LDA gives wurtzite Al0.83Sc0.17N with In on 16.7% of the cation sites (stress-free, one quasi-random Al32Sc8In8N48 cell, single domain) (remark: not checked against measurements) a piezoelectric coefficient e33 of 1.82 C m⁻², a piezoelectric coefficient e31 of -0.69 C m⁻², a piezoelectric coefficient e15 of -0.37 C m⁻² and a thin-film piezoelectric stress constant e31,f (clamped) of -1.52 C m⁻².

r²SCAN-D4//ωB97X-D3(BJ) gives gaseous RhOCl (name: chlorooxorhodium) (remark: the singlet is spin-contaminated, so the true gap is probably about twice this) a S–T gap E_singlet − E_triplet (without ZPVE) of 0.19 eV.

RPBE//rev-vdW-DF2 predicts that the dissociation of adsorbed N2H4 into adsorbed NH2NH and H on Ru(0001) with 1.3 preadsorbed Cp ligands per nm² (periodic surface cell of 1.59 square nanometres) (remark: any barrier to entering the layer is left out) has a transition-state energy referenced to the vapour-phase reactant of 0.43 eV.

HSE06 predicts that Ag adatom on a freestanding 2H-WSe2 monolayer (remark: not checked against measurements) has a binding energy of the free neutral atom to the sheet (positive if bound) of 0.26 eV.

RPBE//rev-vdW-DF2 gives Ni(tmeda)Cl2 adsorbed on Ni/Si-terminated NiSi(111) (tmeda: tetramethylethylenediamine) (remark: the same calculation in rev-vdW-DF2 missed its lab check on binding energies; may be bound too weakly, as this method favours another spin) a harmonic free energy of adsorption at 10 Pa and 200 °C of 0.82 eV, a harmonic free energy of adsorption at 10 Pa and 300 °C of 1.08 eV and a harmonic free energy of adsorption at 10 Pa and 400 °C of 1.34 eV.

r2SCAN predicts that a H interstitial defect in zinc-blende ZnS (F-43m, cubic) (most favourable atomic arrangement for each defect charge) (remark: not checked against measurements) has a lowest eigenvalue of the elastic dipole tensor in charge state -1, with the Fermi level at the VBM (positive for lattice expansion) of 0.2 eV, an elastic dipole P_mid (intermediate eigenvalue, positive for outward expansion of the crystal), charge -1, EF = VBM of 1.9 eV and a maximum eigenvalue of the elastic dipole tensor Pij for q = -1 and EF = E_VBM (positive = expansive) of 3.0 eV.

optB88-vdW//rev-vdW-DF2 predicts that the reaction Rh(Me-amd)(CO)2(g) + 9/4 O2(g) → Rh(s) + 2 CO2(g) + 2 HCN(g) + 2 CO(g) + 3 H2(g) + 1/2 H2O(g) (Me-amd: N,N'-dimethylacetamidinate) (remark: this method missed its lab check, putting depositions too far uphill) has an electronic energy change of the reaction, ΔE of -4.38 eV, a Gibbs free energy of reaction at 200 °C and 1 bar partial pressure of each gas of -9.12 eV, a Gibbs free energy of reaction at 300 °C and 1 bar partial pressure of each gas of -9.94 eV and a Gibbs free energy of reaction at 400 °C and 1 bar partial pressure of each gas of -10.77 eV.

r2SCAN predicts that S at the Si position in 4H-SiC (most favourable atomic arrangement for each defect charge) (remark: not checked against measurements) has a lowest principal elastic dipole moment at charge 0 (positive sign: defect expands the lattice) of -2.3 eV, a middle principal value of the elastic dipole tensor Pij at q = 0 (positive = expands the crystal) of 1.4 eV and a maximum eigenvalue of the elastic dipole tensor Pij for q = 0 (positive = expansive) of 18.0 eV.

r²SCAN+rVV10//rev-vdW-DF2 gives the surface reaction MoO(NH3)Cl3(ads) → MoO(HCl)(NH2)Cl2(ads) on Mo/N-terminated β-Mo2N(001) (remark: this method puts whole depositions too far uphill) a reaction energy with each species adsorbed separately of 1.16 eV.

HSE06 gives Co at the Zn position in ZnO (charge +1, spin 2, about Cs symmetry, nucleus: Co with 4 O at 1.86 to 1.89 Å, part of the defect and with the most spin) (remark: transition-metal guests' couplings missed their lab check; the orbital term is left out, and may be large) a ⁵⁹Co isotropic hyperfine parameter a of -159 MHz and an axial hyperfine interaction constant b for Co-59 (A∥ = a + 2b) of 45.9 MHz.

ωB97M-V//ωB97X-D3(BJ) gives the gas-phase dissociative ionization e⁻ + Et2O → CH3CH2OCH2 + CH3⁺ + 2 e⁻ (parent molecule: diethyl ether) a reaction threshold energy from thermochemistry at 0 K of 13.41 eV.

HSE06 on r²SCAN geometries predicts that the twin lamella three spacings thick on (111) in BeTe (F-43m) (both faces together) has an electron potential-energy step across the fault, towards the cation face of -0.041 eV.

optB88-vdW//r²SCAN+rVV10 predicts that the reaction O-H* + Ru(tmm)(CO)3 → O-Ru(CO)3(tmm·H)* (Ru(tmm)(CO)3 = tricarbonyl(trimethylenemethane)ruthenium) at a full inhibitor layer of aniline (bound by aniline → C6H6N* + H*; 1.4 per nm²) on amorphous SiO2 after drying, with exposed, strained Si and a free OH coverage of 1.4 per nm² (1.45 nm² periodic slab model) (remark: not checked against measurements; a higher saddle may lie on the way; an unconfirmed saddle; one patch of a glass that a learned potential made; the slab has a lower form) has an ETS − E(separated reactants) of 0.31 eV, an activation energy Ea referenced to the adsorbed state of 1.17 eV and a ΔETS, inhibited minus uninhibited surface, each at its best site of 0.36 eV.

r²SCAN ΔSCF gives an In atom (with a share of the trapped electrons; neighbours O at 2.12, 2.15, 2.18 and 2.62 Å; nearest metal In at 2.72 Å; 2.85 Å from the defect) at interstitial H (charge -1; as a hydroxyl; nearest metals Ga at 2.4 Å, In at 2.5 Å, In at 2.8 Å, Ga at 2.9 Å and Ga at 3.0 Å) in a-InGaO (In:Ga = 1:2) (remark: not checked against measurements; a learned potential made the glass; it may ionize in a larger cell; metals trap two of the electrons, and in HSE06 such forms are almost never as stable as charge +1; without the cell's charged background, about 0.2 eV higher per unit of positive charge) an In 3d core-level binding energy shift relative to the In average in the defect-free film of -0.81 eV.

r²SCAN with HSE06 band edges predicts that a Ta interstitial defect in zinc-blende GeSi (remark: a lower state may be missing) has a minimum stable charge state of -1 e.

ωB97M-V//r²SCAN+rVV10 predicts that the reaction NH2* + Hthd → thd* + NH3 (Hthd = 2,2,6,6-tetramethyl-3,5-heptanedione (enol)) on a-Si3N4 slab terminated by NH2 (4.3 nm⁻²) and NH (4.3 nm⁻²) (2.33 nm² periodic slab model) (remark: r2SCAN+rVV10 missed its lab check on barriers; a higher saddle may lie on the way; its edge-sharing tetrahedra may be unusually reactive; one patch of a glass that a learned potential made; the slab has a lower form) has an activation energy Ea referenced to the adsorbed state of 1.15 eV and an ETS − E(separated reactants) of 0.16 eV.

r²SCAN+rVV10//rev-vdW-DF2 gives the reaction Hf(N(CH3)2)(NH)* → Hf(N(CH3)2)N* + H* on Hf/N-terminated HfN(100) (remark: the same calculation in rev-vdW-DF2 missed its lab check; the program warned about an electronic state; the barrier may be too low, as DFT didn't follow the whole path) a transition-state energy relative to the adsorbed reactant of 1.21 eV.

LC-ωPBE-D3(BJ)/SMD//B3LYP-D4 gives the aqueous cleavage of the Si-H bond of Si(AsH2)(SiH3)(OH)-H (a cluster model of silicon with arsenic) by HF (3 further explicit waters, etchant at 1 mol/L, associative path) (remark: this method missed its lab check; the change with temperature is unreliable) a log10 of the pseudo-first-order Eyring rate constant per bond in s⁻¹ at 80 °C and 1 mol/L etchant of 1.4.

r²SCAN-D4//ωB97X-D3(BJ) gives the gas-phase ion-pair formation e⁻ + Co(MeCp)H → Co(MeCp)⁺ + H⁻ + e⁻ (remark: not checked against measurements) a reaction threshold energy from thermochemistry at 0 K of 8.91 eV.

a collision-limit estimate on PBE0-D3(BJ) predicts that the gas-phase reaction V(NiPr2)4 → V(NiPr2)3 + NiPr2 (remark: not checked against measurements) has an upper-bound log10 k(p→∞) at 200 °C, with k in s⁻¹ of 1.5, an upper-bound log10 k(p→∞) at 300 °C, with k in s⁻¹ of 5.0 and an upper-bound log10 k(p→∞) at 400 °C, with k in s⁻¹ of 7.5.

r²SCAN+rVV10 predicts that one CO molecule in amorphous SiC:H with a hydrogen content of 42 at.% (simulation cell Si40C44H60) (lowest-energy interstitial site of one cell, centre 2.84 Å from the nearest pristine host atom, shortest contact with the host O···H 2.60 Å, static configuration) (remark: the glass is a bond-switching model; for the intact gas, which may also react with the glass) has a harmonic vibrational frequency of the guest's highest mode with the glass atoms frozen of 2160 cm^-1, a guest harm. vib. freq. (2nd highest, glass fixed) of 120 cm^-1, a 3rd largest harmonic wavenumber of the guest species with the host immobilized of 70 cm^-1, a 4th highest harmonic frequency from the guest-only partial Hessian of 70 cm^-1, a 5th highest harmonic frequency from the guest-only partial Hessian of 50 cm^-1 and a 6th highest harmonic frequency from the guest-only partial Hessian of 50 cm^-1.

optB88-vdW//rev-vdW-DF2 predicts that the reaction cyclo[CCHCHCHCH]* → cyclo[CCCHCHCH]* + H* on Al/Ni-terminated NiAl(110) (remark: the same calculation in rev-vdW-DF2 missed its lab check) has a transition-state energy relative to the adsorbed reactant of 0.69 eV.

binary-encounter-Bethe (BEB) theory on Hartree-Fock orbitals with an ωB97M-V threshold predicts that gaseous ZrCpBr (name: bromo(cyclopentadienyl)zirconium) (remark: not checked against measurements; Hartree-Fock's electronic state may differ from DFT's) has an electron-impact total ionization cross section (TICS) at 50 eV of 19.2 Å², an electron-impact total ionization cross section (TICS) at 70 eV of 19.8 Å², an electron-impact total ionization cross section (TICS) at 100 eV of 18.8 Å², an electron-impact total ionization cross section (TICS) at 200 eV of 14.5 Å², an electron-impact total ionization cross section (TICS) at 500 eV of 8.36 Å² and an electron-impact total ionization cross section (TICS) at 1000 eV of 5.03 Å².

r2SCAN gives C on Si's site near the interface of nitrided SiO2 on 4H-SiC(11-20) (2.3 Å into the 4H-SiC from interface 2, at a site bonded to 3 C + 1 N) (remark: one site in one model; shallow levels aren't counted) an equilibrium defect charge for any Fermi-level position in the band gap of 4H-SiC of 0.00 e.

HSE06 gives a near-interface hydrogen interstitial in SiO2/Si(001) model 2 (0.1 Å into Si from interface 2, 2 Si bonds at q = +1, 1 Si bonds at q = -1) (remark: one site in one model; one charge is only metastable; this method missed its lab check) a 0/-1 trap level above the silicon valence band edge of 1.19 eV, a distance of the (0/-1) trap level below EC of Si of -0.06 eV, a trap energy ET − EV for the 0/-1 transition, with respect to the a-SiO2 valence band of 4.92 eV and a conduction band minimum of amorphous SiO2 minus the (0/-1) charge transition level of 2.56 eV.

transition-state theory on r²SCAN+rVV10 (no better than guessing on published processes) predicts that the initial uptake of tricarbonyl(trimethylenemethane)ruthenium after the inhibitor butanal (100 Pa; a layer with a one-molecule gap in each cell wherever it stays) on bare Ru(0001) versus amorphous SiO2 with 4.1 OH per nm² (precursor at 10 Pa) (remark: this method missed its lab check on sticking probabilities; first steps on ideal surfaces, not a film's selectivity; one patch of a glass that a learned potential made; the limits are for a further step that takes 1 s or no time; the reference surface relaxed to a lower form; the slab has a lower form; this approach missed its lab check on selectivity; uptake on Ru(0001) is rough) has a minimum log10 ratio of the uptake rate on Ru(0001) to that on SiO2 at 250 °C of 6.5, a minimum log10 ratio of the uptake rate on Ru(0001) to that on SiO2 at 350 °C of 5.8, a log10(uptake rate on Ru(0001) / uptake rate on SiO2) at 250 °C, upper limit of 8.0 and a log10(uptake rate on Ru(0001) / uptake rate on SiO2) at 350 °C, upper limit of 9.1.

HSE06-D3(BJ)//r²SCAN+rVV10 predicts that the reaction Ge (adatom) + In (top layer) → Ge (top layer) + In (adatom) (an adatom's exchange into the top layer) on clean (10-10)-oriented InN surface (1.61 nm² simulation cell) (remark: not checked against measurements) has a forward activation energy of 0.78 eV and a reverse activation barrier Ea(rev) of 1.82 eV.

HSE06 predicts that the H–C complex (H_i–C_i) in Si (charge 0, spin 1/2, about C1 symmetry, nucleus: Si with 1 C at 1.91 Å and 3 Si at 2.32 to 2.44 Å, 2.77 Å from the atom with the most spin) (remark: the isotropic part lacks core polarization) has a ²⁹Si Fermi contact term of -41.2 MHz and an anisotropic ²⁹Si hyperfine constant b (A∥ = a + 2b) of -0.98 MHz.

LC-ωPBE-D3(BJ)/SMD//B3LYP-D4 with no outer waters gives the aqueous conversion of [Cr(SO4)(H2O)5]⁺ (octahedral, quartet, ligand bound by 1 sulfuryl O) to [Cr(SO4)(H2O)4]⁺ (octahedral, quartet, ligand bound by 2 sulfuryl O) (balanced by liquid water; ligand, in any protonation state: sulfate) (remark: not checked against measurements) a standard Gibbs free energy change at 25 °C of 9.7 kJ/mol.

r²SCAN on r²SCAN+rVV10 geometries predicts that the reaction Si-C + HF → Si-F + H-C of one molecule with one Si-C bond in CH2-bridged OSG (SiCOH) with CH2 at 25% of the bridging sites (modeled as Si32C16O48H32) (attack on Si bonded to 2 O and 2 C, cleaving one typical 1.86 Å bond to C that carries 2 H and 2 Si, at 107°, 110° and 115° to that bond) (remark: not checked against measurements; the glass is a bond-switching model) has an initial-state energy (molecule next to the bond) referenced to the free gas and the bare glass of -0.39 eV.

RPBE//rev-vdW-DF2 gives the reaction 3 Rh(C2H4)2Cp(g) + 4 SiH4(g) → Rh3Si4(s) + 3 CpH(g) + 6 C2H4(g) + 13/2 H2(g) (remark: this method missed its lab check, putting depositions too far uphill) an electronic energy change of the reaction, ΔE of -4.84 eV, a Gibbs free energy of reaction at 200 °C and 1 bar partial pressure of each gas of -10.56 eV, a Gibbs free energy of reaction at 300 °C and 1 bar partial pressure of each gas of -11.68 eV and a Gibbs free energy of reaction at 400 °C and 1 bar partial pressure of each gas of -12.80 eV.

PBE0-D3(BJ) predicts that the gas-phase reaction Ru(EtCp)(dmpd) → Ru(cyclo[C(CH2)CHCHCHCH])(dmpd) + CH3 (dmpd: 2,4-dimethylpentadienyl) (remark: not checked against measurements) has a reaction enthalpy at 298 K of 328.1 kJ/mol and a reaction entropy at 298 K and 1 bar of 175 J/(mol K).